When Cu5Rh7 [P3m1] is calculated with GGA-PBEsol, the energy of formation is 0.07 eV per atom. When Fe<sub>3</sub>Rh<sub>2</sub>PdNi<sub>6</sub> [Pmm2] is calculated with GGA-PBEsol, the density is 9.896 g/cm³, the mean distance to the nearest neighbour is 2.504 Å, the lattice constant a is 3.583 Å, the lattice constant b is 3.602 Å, the lattice constant c is 10.81 Å and the mean distance from the Rh site to its 12 nearest neighbours is 2.566 Å. When VWMoMn [P4/nmm] is calculated with r²SCAN, the density of states within about 0.4 eV of the Fermi level is 0.493 states/eV per atom and the energy relative to the F-43m order is 4.286 meV/atom. When ZnAl<sub>2</sub>SiN<sub>4</sub> [I-42m] is calculated with PET-MAD-S 1.6 (machine-learned potential), the shear modulus (Hill average) is 128.6 GPa, the Young's modulus (Hill average) is 316.9 GPa, the elastic constant C11 is 302.2 GPa, the elastic constant C12 is 140.4 GPa, the elastic constant C13 is 149.3 GPa and the elastic constant C33 is 289.8 GPa. When BiPOS<sub>2</sub> [P4/nmm] (P = 2 GPa) is calculated with r2SCAN+D3(BJ), the calculated band gap is 0.00 eV. When AlTaO4 [Cmcm] is calculated with r²SCAN, the elastic Debye temperature is 421.3 K. When Hf<sub>5</sub>Ir<sub>4</sub>Pd [P4/mmm] is calculated with PET-MAD-S 1.6 (machine-learned potential), the energy of formation is -0.89 eV per atom. We ran PBEsol0 on Mg<sub>4</sub>La<sub>4</sub>N<sub>4</sub>SO<sub>3</sub> [Cm] (+4.5% (001) biaxial strain) and found that its calculated smallest direct gap is 2.507 eV. When Cu2HfTe3 [P21/m] is calculated with r2SCAN+D3(BJ), the density is 7.481 g/cm³, the mean distance to the nearest neighbour is 2.641 Å, the lattice constant a is 7.582 Å, the lattice constant b is 3.964 Å, the lattice constant c is 10.53 Å and the β of the conventional cell is 105.0 °. When Sc<sub>3</sub>GaAl<sub>2</sub>N<sub>6</sub> [Cm] is calculated with HSE, the calculated smallest direct gap is 3.881 eV. We ran r²SCAN on Hf<sub>2</sub>CN [Pmm2] and found that its lattice constant a is 4.572 Å, its lattice constant b is 4.575 Å, its lattice constant c is 9.146 Å, its density is 13.30 g/cm³ and its mean distance to the nearest neighbour is 2.265 Å. We ran r²SCAN on Au<sub>5</sub>Bi [P2/m] and found that its volume is 19.5 Å³ per atom.